Crystal & Symmetry & System & Method & Remark & Result \\
\hline
cubic SrVO3 & Pm-3m & +1% equibiaxial strain in (111) & SevenNet-0 (machine-learned potential) & - & E_strained − E_unstrained 1.745 meV atom⁻¹; average in-plane stress (tensile positive) 2.332 GPa \\
orthorhombic HfSnO4 & Cmmm & under uniaxial strain of -1.5% in the [010] direction & SCAN & - & E_strained − E_unstrained 4.241 meV atom⁻¹; uniaxial stress (tension positive) -6.974 GPa \\
MgZn4O5 & R-3m & -1.5% biaxial strain in the (0001) plane, other dimensions held & rigid-ion Morse (force field) & - & E_strained − E_unstrained 6.054 meV atom⁻¹; average in-plane stress (tensile positive) -7.359 GPa \\
orthorhombic Ge2SiN4 & Imma & -3% equibiaxial strain in (001) & SevenNet-0+D3(BJ) (machine-learned potential) & - & E_strained − E_unstrained 20.55 meV atom⁻¹; average in-plane stress (tensile positive) -12.18 GPa \\
HfGeO4 & Pmn21 & +1.6% biaxial strain in the (001) plane, other dimensions held & PET-MAD-S 1.6 (machine-learned potential) & - & E_strained − E_unstrained 7.819 meV atom⁻¹; average in-plane stress (tensile positive) 4.274 GPa \\
InAl3O6 & Cm & +2.4% biaxial strain in the (010) plane, other dimensions held & r²SCAN & - & E_strained − E_unstrained 15.03 meV atom⁻¹; average in-plane stress (tensile positive) 9.489 GPa \\
β-Li2SO4 & P21/c & -2.25% uniaxial strain along [010], other dimensions held & r2SCAN+D3(BJ) & - & E_strained − E_unstrained 1.504 meV atom⁻¹; uniaxial stress (tension positive) -1.908 GPa \\
hexagonal YRu3Si2 & P6/mmm & -2% equibiaxial strain in (0001) & PBEsol & - & E_strained − E_unstrained 9.854 meV atom⁻¹; average in-plane stress (tensile positive) -4.516 GPa \\
orthorhombic In4Al2N3As3 & Pmm2 & -3% biaxial strain parallel to (001), zero out-of-plane strain & PBEsol & doubtful & E_strained − E_unstrained 24.03 meV atom⁻¹ \\
rhombohedral Cd5S3Se2 & R3m & +1% equibiaxial strain in (0001) & PET-MAD-S 1.6 (machine-learned potential) & - & E_strained − E_unstrained 1.526 meV atom⁻¹; average in-plane stress (tensile positive) 0.893 GPa \\
alpha-Mg & - & +1% equibiaxial strain in (0001) & PET-OMAD-S (machine-learned potential) & - & E_strained − E_unstrained 1.043 meV atom⁻¹; average in-plane stress (tensile positive) 0.729 GPa \\
rhombohedral HgIn & R-3m & -0.75% equibiaxial strain in (0001) & PBE & doubtful & E_strained − E_unstrained 0.204 meV atom⁻¹ \\